DD-r²SCANH predicts that AgC5N6H3 in P21/c (+2.4% uniaxial strain along [001]) has a theoretical smallest direct gap of 4.466 eV.

r²SCAN0 gives PbAs2O6 in P-31m, No. 162 a theoretical smallest direct gap of 5.335 eV.

hybrid DFT (HSE06) gives Ba2Pd2TeSeO12 in C2, No. 5 a formation energy of -1.3 eV/atom.

DFT-PBEsol gives V3MnAl2C2 in P3m1, No. 156 a formation energy of -0.5 eV/atom.

DFT-PBEsol predicts that TiMnIrRu in P4_2/mmc, No. 131 (remark: without LO-TO splitting) has a highest zone-center phonon of 350 cm-1.

DFT-PBEsol gives InHfTi2N4 in P2/m a formation energy of -1.2 eV/atom.

rigid-ion Morse (force field) predicts that MgZn3O4 in Pm, No. 6 (uniaxially strained by +0.75% along [001]) has an energy relative to the unstrained cell of 0.197 meV/atom and a uniaxial stress, positive in tension of 0.719 GPa.

evGW@r²SCAN predicts that ZnHgSSe in P3m1, No. 156 has a theoretical band gap of 1.3 eV.

DFT-PBEsol gives TiNbAl6 in Cmme, No. 67 (P = 2 GPa) a volume of 15 Å³/atom.

r²SCAN-L predicts that PdAu2Sn4 in R-3m, No. 166 has a density of states within about 0.2 eV of the Fermi level of 0.426 states/eV per atom.

DFT-PBEsol gives Cr2Ti3O8 in C2/m, No. 12 a magnetic moment of 0.4 μB/atom.

PET-MAD-S 1.6 (machine-learned potential) predicts that CdSn2As2 in R-3m, No. 166 has a shear modulus (Hill average) of 15.19 GPa, a Young's modulus (Hill average) of 41.33 GPa, an elastic constant C11 of 88.35 GPa, an elastic constant C12 of 35.30 GPa, an elastic constant C13 of 33.62 GPa and an elastic constant C33 of 67.11 GPa.